Computed values

Within DFT-r2SCAN, the point defect Sb$_\text{Te}$ (next to 5 Ba and 1 Ca) in CaBa$_{3}$Te$_{4}$ (space group Cmmm) (1 in 16) is found to have a substitutional energy of 2.62 eV.
Within MACE-MPA-0 (machine-learned potential), the point defect Hg$_\text{Al}$ in sodalite-type tetracalcium trialuminate (1 in 12) is found to have a substitutional energy of 7.82 eV.
The point defect Pd$_\text{Cu}$ in chalcopyrite copper aluminum diselenide (1 in 16) was studied in vdW-DF-C09 (remark: doubtful: it includes the strain energy of another functional's geometry), where its substitutional energy equals 0.96 eV.
The point defect Pd$_\text{Pt}$ in AlCuPt (space group P$\bar{3}$m1) (1 in 12) was studied in DFT-PBEsol, where its substitutional energy equals 0.18 eV.
S substituting for O in YAuOSe (space group Cmme) (1 in 8) was studied in DFT-HSE06 (remark: doubtful: it includes the strain energy of another functional's geometry), where its substitutional energy equals 4.40 eV.
The point defect Sr$_\text{Y}$ in AlB2-type yttrium diboride (space group P6/mmm) (1 in 8) was studied in DFT-PBEsol, where its substitutional energy equals 3.12 eV.
The point defect Pb$_\text{In}$ (site 1 of 2) in AlIn$_{3}$P$_{4}$ (space group I$\bar{4}$2m) (1 in 12) was studied in DFT-HSE06 (remark: doubtful: it includes the strain energy of another functional's geometry), where its substitutional energy equals 1.89 eV.
Within r2SCAN+rVV10, the point defect In$_\text{Al}$ in AlPtFeHf (space group F$\bar{4}$3m) (1 in 8) is found to have a substitutional energy of 0.95 eV.
Within DFT-HSE06, the point defect Ca$_\text{Co}$ in Heusler Co$_{2}$MnSi (1 in 16) (remark: doubtful: it includes the strain energy of another functional's geometry) is found to have a substitutional energy of 4.42 eV.
Within r2SCAN+D4+SOC, the point defect Bi$_\text{S}$ (site 3 of 3) in enargite-type Cu$_{3}$SbS$_{4}$ (1 in 16) (remark: doubtful: it includes the strain energy of another functional's geometry) is found to have a substitutional energy of 1.62 eV.
Within DFT-HSE06, the point defect Al$_\text{Sn}$ (site 1 of 3) in Sn$_{4}$AgIr$_{3}$Ba$_{2}$ (space group C222) (1 in 12) is found to have a substitutional energy of -0.05 eV.
Within DFT-r2SCAN, the point defect Al$_\text{Sn}$ in Cu$_{2}$ZnSnS$_{4}$ (CZTS) (space group P$\bar{4}$2c) (1 in 4) is found to have a substitutional energy of -1.82 eV.
The point defect Al$_\text{Ti}$ (site 1 of 2) in MoVTi$_{2}$C$_{4}$ (space group R3m) (1 in 8) was studied in DFT-HSE06 (remark: doubtful: the cells may differ in a second way, such as a distortion that only some of them made, so their differences needn't come from the stated change), where its substitutional energy equals 2.65 eV.
Within DFT-r2SCAN, the point defect Ga$_\text{Zn}$ in ZnFe$_{4}$Ti (space group F$\bar{4}$3m) (1 in 4) (remark: doubtful) is found to have a substitutional energy of -0.53 eV.
Within SevenNet-l3i5 (machine-learned potential), the point defect Pt$_\text{Rh}$ (12-fold site) in Rh$_{3}$YP (space group I4mm) (1 in 15) is found to have a substitutional energy of -0.23 eV.
Within BEEF-vdW, Cu substituting for Ni in BaNiGa2 (space group Cmcm) (1 in 8) (remark: doubtful: it includes the strain energy of another functional's geometry) is found to have a substitutional energy of 0.33 eV.
Ge substituting for Ga (site 2 of 2) in Ga2Al3BN6 (space group R3) (1 in 8) was studied in DFT-PBEsol, where its substitutional energy equals 2.81 eV.
The point defect As$_\text{Si}$ (site 2 of 3) in CoSi$_{4}$ (space group P3$_{1}$21) (1 in 24) was studied in DFT-HSE06, where its substitutional energy equals 0.17 eV.
Within r2SCAN+rVV10, the point defect Au$_\text{Cu}$ (5-fold site) in Cu$_{3}$MgSr$_{2}$As$_{4}$ (space group C222) (1 in 9) (remark: doubtful: it includes the strain energy of another functional's geometry) is found to have a substitutional energy of 0.35 eV.
The point defect Ga$_\text{Cd}$ in Zn$_{3}$CdTe$_{4}$ (space group P1) (1 in 4) was studied in DFT-r2SCAN (remark: doubtful), where its substitutional energy equals 1.21 eV.
Ga substituting for Si (site 2 of 2) in Pt10GeSi4 (space group P-1) (1 in 8) was studied in r2SCAN+SOC (remark: doubtful: it includes the strain energy of another functional's geometry), where its substitutional energy equals 0.31 eV.
Within DFT-r2SCAN, the point defect Re$_\text{Al}$ in NiAs-type aluminum arsenide (space group P6$_{3}$/mmc) (1 in 36) (remark: doubtful) is found to have a substitutional energy of 1.75 eV.
The point defect Sb$_\text{P}$ in Pu$_{4}$As$_{3}$P (space group Pm$\bar{3}$m) (1 in 4) was studied in SevenNet-l3i5 (machine-learned potential), where its substitutional energy equals 0.78 eV.
The point defect Pd$_\text{Ni}$ in NiLaP (space group P6$_{3}$/mmc) (1 in 12) was studied in DFT-HSE06 (remark: doubtful: it includes the strain energy of another functional's geometry), where its substitutional energy equals -0.61 eV.
The point defect In$_\text{Ga}$ in GaCa$_{3}$O (space group Pm$\bar{3}$m) (1 in 8) was studied in r2SCAN+SOC, where its substitutional energy equals -0.28 eV.
Y substituting for Ca in Ca2Pd3Zn (space group R-3m) (1 in 8) was studied in vdW-DF3-opt1 (remark: doubtful: it includes the strain energy of another functional's geometry), where its substitutional energy equals -0.16 eV.
Within SOGGA, the point defect Y$_\text{Bi}$ (6-fold site) in pilsenite (Bi$_{4}$Te$_{3}$) (1 in 16) is found to have a substitutional energy of -2.47 eV.
Within PET-OMat-S (machine-learned potential), the point defect Mg$_\text{Bi}$ (11-fold site) in Bi$_{2}$In$_{3}$AgAu$_{4}$ (space group P3m1) (1 in 6) is found to have a substitutional energy of -0.93 eV.
Within DFT-PBEsol, S substituting for O (site 1 of 2) in Mg2ScNbO6 (space group R3) (1 in 24) is found to have a substitutional energy of 4.37 eV.
Ag substituting for Ti in Ti2TaNbCo12 (space group P4/mmm) (1 in 4) was studied in DFT-r2SCAN (remark: doubtful: the cells may be in different spin or electronic states, so their differences needn't come from the stated change), where its substitutional energy equals 1.51 eV.
The point defect Ra$_\text{Rb}$ (next to 3 Cu, 4 K, 4 Rb and 3 Sb) in CuK$_{2}$Rb$_{3}$Sb$_{2}$ (space group R$\bar{3}$m) (1 in 12) was studied in r2SCAN+D3(BJ) (remark: doubtful), where its substitutional energy equals 0.63 eV.
The point defect Fe$_\text{Ta}$ in M-type yttrium tantalate (1 in 4) was studied in DFT-PBEsol, where its substitutional energy equals 7.41 eV.